Simulation summary

[DFT-PBEsol] Hf2ZrGeO8 [C2/m]: electron band mass = 0.62 m0
[MS0] PbZn4S5 [I-4m2]: electron band mass = 0.98 m0